α-cristobalite SiO2(101) with 4.9 Si-CH3 per nm², F atom (in C4F6; bonded to C; F-C 1.31 Å; one of 3 alike) of reacted hexafluorobutadiene (turned into C5H3F6 (with CH3 from the slab, on Si)), coverage 0.61 per nm² by r2SCAN ΔSCF on r2SCAN+rVV10 geometries (remark: not checked against measurements; other products may be lower) -> F 1s binding energy shift vs. C-bonded F in gaseous C₄F₆ (F–C bond length 1.31 Å) -1.43 eV, initial-state part of the F 1s shift (relative to F bonded to C in gaseous C4F6, 1.31 Å from its heavy neighbour) -0.66 eV, final-state (screening) part of the F 1s shift (relative to F bonded to C in gaseous C4F6, 1.31 Å from its heavy neighbour) -0.77 eV
amorphous Al₂O₃ bearing 7.2 OH groups per square nanometer, F atom (bonded to Hf; one of 3 alike) of intact adsorbed HfF4, coverage 0.90 per nm² by PBEsol ΔSCF on r2SCAN+rVV10 geometries (remark: not checked against measurements; one small patch, and a learned potential made the glass; the surface is metastable, as it has a lower form; a bond of the surface opens) -> F 1s XPS chemical shift referenced to the F atom bonded to Hf in the free HfF₄ molecule -3.45 eV
surface-hydroxylated m-HfO₂(1̄11) (2.3 OH_t and 2.3 OH_br per nm²), F atom (in F4HMoO; bonded to Mo, and to Hf of the surface; one of 2 alike) of the adsorbed product of the step O-MoF5* + H2O → O-MoF4(OH)* + HF (earlier: MoF6 binds at O-H and loses F as HF), coverage 0.76 per nm² by r2SCAN ΔSCF on r2SCAN+rVV10 geometries (remark: not checked against measurements; the product may have lower forms) -> F 1s XPS chemical shift referenced to the F atom bonded to Mo in the free MoF₆ molecule -2.99 eV, F 1s initial-state shift vs. Mo-bound F in MoF₆(g) -1.82 eV, final-state contribution to the F 1s core-level shift relative to F bonded to Mo in gas-phase MoF₆ -1.17 eV